First-principles data

Ag5RhBr12 (C2/m) was studied in r2SCAN+rVV10, where its zz component of the Rh electric-field-gradient tensor in its principal axis system equals -1.52 ×10²¹ V/m² and its asymmetry parameter η of the Rh EFG tensor equals 0.58. Within r2SCAN+U, Ba₂CuTi₂F₁₄ (C2/c, #15) is found to have a zz component of the Ba electric-field-gradient tensor in its principal axis system of -6.35 ×10²¹ V/m², an asymmetry parameter η of the Ba EFG tensor of 0.60, a magnitude of the Ba quadrupole coupling constant of 36.2 MHz, a highest pure quadrupole resonance frequency of barium of 19.2 MHz, a zz component of the Cu electric-field-gradient tensor in its principal axis system of 16.7 ×10²¹ V/m² and an asymmetry parameter η of the Cu EFG tensor of 0.79. Within DFT (r2SCAN), Hf4Zr3Ti (Pmm2) is found to have a zz component of the Ti electric-field-gradient tensor in its principal axis system of 0.32 ×10²¹ V/m², an asymmetry parameter η of the Ti EFG tensor of 0.94, a magnitude of the Ti quadrupole coupling constant of 1.89 MHz and a highest pure quadrupole resonance frequency of titanium of 0.366 MHz. Within DFT (r2SCAN), KSbTeO₆ (P312, #149) is found to have a zz component of the K electric-field-gradient tensor in its principal axis system of -1.98 ×10²¹ V/m², an asymmetry parameter η of the K EFG tensor of 0.00, a magnitude of the K quadrupole coupling constant of 2.89 MHz, a highest pure quadrupole resonance frequency of potassium of 1.44 MHz, a zz component of the Sb electric-field-gradient tensor in its principal axis system of 5.00 ×10²¹ V/m² and an asymmetry parameter η of the Sb EFG tensor of 0.00. Within DFT (r2SCAN), Hf₃GeP₂ (Immm, #71) is found to have a zz component of the Ge electric-field-gradient tensor in its principal axis system of 0.67 ×10²¹ V/m², an asymmetry parameter η of the Ge EFG tensor of 0.60, a magnitude of the Ge quadrupole coupling constant of 3.19 MHz, a highest pure quadrupole resonance frequency of germanium of 0.515 MHz, a zz component of the P electric-field-gradient tensor in its principal axis system of 0.37 ×10²¹ V/m² and an asymmetry parameter η of the P EFG tensor of 0.27. Ti₆ON₂ (P3̄1m, #162) was studied in DFT (r2SCAN), where its zz component of the Ti electric-field-gradient tensor in its principal axis system equals 2.89 ×10²¹ V/m², its asymmetry parameter η of the Ti EFG tensor equals 0.44, its magnitude of the Ti quadrupole coupling constant equals 17.3 MHz, its highest pure quadrupole resonance frequency of titanium equals 3.63 MHz, its zz component of the O electric-field-gradient tensor in its principal axis system equals -0.54 ×10²¹ V/m² and its asymmetry parameter η of the O EFG tensor equals 0.00. K₂TlCeSe₄ (P2/m, #10) was studied in r2SCAN+rVV10, where its zz component of the Tl electric-field-gradient tensor in its principal axis system equals 10.7 ×10²¹ V/m² and its asymmetry parameter η of the Tl EFG tensor equals 0.33. Within DFT (r2SCAN), Cu₂MgSbS₄ (I4̄2m, #121) is found to have a zz component of the Cu electric-field-gradient tensor in its principal axis system of -1.13 ×10²¹ V/m², an asymmetry parameter η of the Cu EFG tensor of 0.00, a magnitude of the Cu quadrupole coupling constant of 6.02 MHz, a highest pure quadrupole resonance frequency of copper of 3.01 MHz, a zz component of the Mg electric-field-gradient tensor in its principal axis system of -0.40 ×10²¹ V/m² and an asymmetry parameter η of the Mg EFG tensor of 0.00. Within DFT (r2SCAN), VMoB₂ (Pmc2₁, #26) is found to have a zz component of the V electric-field-gradient tensor in its principal axis system of 0.63 ×10²¹ V/m², an asymmetry parameter η of the V EFG tensor of 0.29, a magnitude of the V quadrupole coupling constant of 0.793 MHz, a highest pure quadrupole resonance frequency of vanadium of 0.169 MHz, a zz component of the Mo electric-field-gradient tensor in its principal axis system of 2.27 ×10²¹ V/m² and an asymmetry parameter η of the Mo EFG tensor of 0.43. RhPt3 (P4/mmm) was studied in DFT (r2SCAN), where its zz component of the Rh electric-field-gradient tensor in its principal axis system equals -1.47 ×10²¹ V/m² and its asymmetry parameter η of the Rh EFG tensor equals 0.00. Within r2SCAN+rVV10, AgGe2AsSe6 (C2/c) is found to have a zz component of the Ag electric-field-gradient tensor in its principal axis system of -14.1 ×10²¹ V/m², an asymmetry parameter η of the Ag EFG tensor of 0.71, a zz component of the Ge electric-field-gradient tensor in its principal axis system of 4.21 ×10²¹ V/m², an asymmetry parameter η of the Ge EFG tensor of 0.25, a magnitude of the Ge quadrupole coupling constant of 20.0 MHz and a highest pure quadrupole resonance frequency of germanium of 3.31 MHz. TiV₁₄Mo (Cmmm, #65) was studied in DFT (r2SCAN), where its zz component of the Ti electric-field-gradient tensor in its principal axis system equals -1.19 ×10²¹ V/m², its asymmetry parameter η of the Ti EFG tensor equals 0.58, its magnitude of the Ti quadrupole coupling constant equals 7.09 MHz, its highest pure quadrupole resonance frequency of titanium equals 1.47 MHz, its zz component of the Mo electric-field-gradient tensor in its principal axis system equals -2.27 ×10²¹ V/m² and its asymmetry parameter η of the Mo EFG tensor equals 0.42. Within DFT (r2SCAN), Ca₃Ni₆RuB₂ (R3̄m, #166) is found to have a zz component of the Ni electric-field-gradient tensor in its principal axis system of -2.31 ×10²¹ V/m², an asymmetry parameter η of the Ni EFG tensor of 0.02, a magnitude of the Ni quadrupole coupling constant of 9.03 MHz, a highest pure quadrupole resonance frequency of nickel of 4.52 MHz, a zz component of the Ru electric-field-gradient tensor in its principal axis system of -14.1 ×10²¹ V/m² and an asymmetry parameter η of the Ru EFG tensor of 0.00. CaY2Ag2Al7 (R-3m) was studied in DFT (r2SCAN), where its zz component of the Ag electric-field-gradient tensor in its principal axis system equals -3.51 ×10²¹ V/m² and its asymmetry parameter η of the Ag EFG tensor equals 0.00. RaHg₄ (I4/mmm, #139) was studied in DFT (r2SCAN), where its zz component of the Ra electric-field-gradient tensor in its principal axis system equals -9.05 ×10²¹ V/m² and its asymmetry parameter η of the Ra EFG tensor equals 0.00. TiNi₂Ru (P4/mmm, #123) was studied in DFT (r2SCAN), where its zz component of the Ti electric-field-gradient tensor in its principal axis system equals 1.28 ×10²¹ V/m², its asymmetry parameter η of the Ti EFG tensor equals 0.00, its magnitude of the Ti quadrupole coupling constant equals 7.62 MHz, its highest pure quadrupole resonance frequency of titanium equals 1.63 MHz, its zz component of the Ni electric-field-gradient tensor in its principal axis system equals 2.14 ×10²¹ V/m² and its asymmetry parameter η of the Ni EFG tensor equals 0.17. Within DFT (r2SCAN), SrSc₂Mg₉ (R3̄m, #166) is found to have a zz component of the Sc electric-field-gradient tensor in its principal axis system of 0.98 ×10²¹ V/m², an asymmetry parameter η of the Sc EFG tensor of 0.00, a magnitude of the Sc quadrupole coupling constant of 5.20 MHz and a highest pure quadrupole resonance frequency of scandium of 1.11 MHz. Within DFT (r2SCAN), Ca₃Rh₂Zn (R3̄c, #167) is found to have a zz component of the Zn electric-field-gradient tensor in its principal axis system of -9.85 ×10²¹ V/m², an asymmetry parameter η of the Zn EFG tensor of 0.00, a magnitude of the Zn quadrupole coupling constant of 29.1 MHz and a highest pure quadrupole resonance frequency of zinc of 8.72 MHz. Within DFT (r2SCAN), YbHfO₃ (Pnma, #62) is found to have a zz component of the Hf electric-field-gradient tensor in its principal axis system of 5.62 ×10²¹ V/m², an asymmetry parameter η of the Hf EFG tensor of 0.86, a magnitude of the Hf quadrupole coupling constant of 458 MHz and a highest pure quadrupole resonance frequency of hafnium of 90.3 MHz. Mg₂Pt₉Cu (P4/mmm, #123) was studied in DFT (r2SCAN), where its zz component of the Mg electric-field-gradient tensor in its principal axis system equals -0.04 ×10²¹ V/m², its asymmetry parameter η of the Mg EFG tensor equals 0.00, its magnitude of the Mg quadrupole coupling constant equals 0.214 MHz, its highest pure quadrupole resonance frequency of magnesium equals 0.064 MHz, its zz component of the Cu electric-field-gradient tensor in its principal axis system equals -0.16 ×10²¹ V/m² and its asymmetry parameter η of the Cu EFG tensor equals 0.00. Within r2SCAN+rVV10, C₁₀H₁₄O₃Se (P1̄, #2) is found to have a zz component of the Se electric-field-gradient tensor in its principal axis system of -56.5 ×10²¹ V/m² and an asymmetry parameter η of the Se EFG tensor of 0.30. Within DFT (r2SCAN), NaNbF₆ (sodium hexafluoroniobate(V)) (R3̄, #148) is found to have a zz component of the Na electric-field-gradient tensor in its principal axis system of -0.061 ×10²¹ V/m², an asymmetry parameter η of the Na EFG tensor of 0.00, a magnitude of the Na quadrupole coupling constant of 0.154 MHz, a highest pure quadrupole resonance frequency of sodium of 0.077 MHz, a zz component of the Nb electric-field-gradient tensor in its principal axis system of -0.137 ×10²¹ V/m² and an asymmetry parameter η of the Nb EFG tensor of 0.00. Within r2SCAN+rVV10, CsRbY2S4 (P-6m2) is found to have a zz component of the Cs electric-field-gradient tensor in its principal axis system of -18.4 ×10²¹ V/m², an asymmetry parameter η of the Cs EFG tensor of 0.00, a magnitude of the Cs quadrupole coupling constant of 1.53 MHz, a highest pure quadrupole resonance frequency of cesium of 0.327 MHz, a zz component of the Rb electric-field-gradient tensor in its principal axis system of -7.22 ×10²¹ V/m² and an asymmetry parameter η of the Rb EFG tensor of 0.00. Pt₂Zn₃In₂ (P6₃/mmc, #194) was studied in DFT (r2SCAN), where its zz component of the In electric-field-gradient tensor in its principal axis system equals -1.79 ×10²¹ V/m², its asymmetry parameter η of the In EFG tensor equals 0.00, its magnitude of the In quadrupole coupling constant equals 33.4 MHz and its highest pure quadrupole resonance frequency of indium equals 5.57 MHz.